crystal; case; theory; remark; result
gaseous ZrF4(OMe2); name: (dimethyl ether)tetrafluorozirconium; r²SCAN-D4//ωB97X-D3(BJ); "not checked against measurements; the ion is at best metastable; a dipole-bound anion wouldn't show in this basis"; adiabatic EA -0.04 eV
gaseous RuClBr3; name: tribromochlororuthenium; ωB97M-V//ωB97X-D3(BJ); "not checked against measurements; a ground state's spin is unsure"; "adiabatic EA 4.10 eV; anion vertical electron detachment energy (VEDE) 4.77 eV"
gaseous Zr(CH2tBu)Cl2; name: dichloro(neopentyl)zirconium; ωB97M-V//ωB97X-D3(BJ); "not checked against measurements; a ground state's spin is unsure"; adiabatic EA 1.13 eV
gaseous Si(CH2tBu)F3; name: trifluoro(neopentyl)silane; r²SCAN-D4//ωB97X-D3(BJ); "this method's mean absolute error is over its lab check's limit; the ion is at best metastable; a dipole-bound anion wouldn't show in this basis"; adiabatic EA -0.67 eV
gaseous Nb(SH)4; name: tetrakis(sulfanyl)niobium; r²SCAN-D4//ωB97X-D3(BJ); "not checked against measurements; a ground state's spin is unsure"; "adiabatic EA 1.72 eV; anion vertical electron detachment energy (VEDE) 2.21 eV"
gaseous AlCl(NH3); name: amminechloroaluminium; ωB97M-V//ωB97X-D3(BJ); "not checked against measurements; the ion is at best metastable; a dipole-bound anion wouldn't show in this basis"; adiabatic electron affinity (AEA) with the anion as a loose complex of fragments -0.22 eV
gaseous SiMe2(CF3); name: dimethyl(trifluoromethyl)silicon; r²SCAN-D4//ωB97X-D3(BJ); this method's mean absolute error is over its lab check's limit; adiabatic EA 1.53 eV
gaseous TiBr2; name: titanium dibromide; CCSD(T)//ωB97X-D3(BJ); "not checked against measurements; a ground state's spin is unsure"; "adiabatic EA 1.31 eV; anion vertical electron detachment energy (VEDE) 1.53 eV"
gaseous SiMe2; name: dimethylsilicon; ωB97M-V//ωB97X-D3(BJ); -; adiabatic EA 0.32 eV
gaseous SnCl2(OCH2CF3); name: dichloro(2,2,2-trifluoroethoxo)tin; ωB97M-V//ωB97X-D3(BJ); not checked against measurements; adiabatic EA 4.18 eV
gaseous SiMeF3; name: trifluoro(methyl)silane; PBE0-D3(BJ)//ωB97X-D3(BJ); "this method's mean absolute error is over its lab check's limit; the ion is at best metastable"; adiabatic EA -0.82 eV
gaseous MoF2(OH); name: difluoro(hydroxo)molybdenum; CCSD(T)//ωB97X-D3(BJ); "not checked against measurements; a ground state's spin is unsure"; "adiabatic EA 1.04 eV; anion vertical electron detachment energy (VEDE) 1.13 eV"
gaseous AlMe2(NH2); name: amidodimethylaluminium; CCSD(T)//ωB97X-D3(BJ); "not checked against measurements; more diffuse functions might bind the anion more; the ion is at best metastable"; "adiabatic EA -0.26 eV; anion vertical electron detachment energy (VEDE) 0.29 eV"
gaseous SnMe2(NH2)2; name: diamidodimethyltin; r²SCAN-D4//ωB97X-D3(BJ); "not checked against measurements; the ion is at best metastable"; "adiabatic EA -0.15 eV; anion vertical electron detachment energy (VEDE) 0.84 eV"
gaseous CoI(CO)2; name: dicarbonyliodocobalt; CCSD(T)//ωB97X-D3(BJ); not checked against measurements; adiabatic EA 2.13 eV
gaseous HfCpCl2; name: dichloro(cyclopentadienyl)hafnium; B2GP-PLYP-D3(BJ)//ωB97X-D3(BJ); "not checked against measurements; a ground state's spin is unsure"; "adiabatic EA 0.78 eV; anion vertical electron detachment energy (VEDE) 0.92 eV"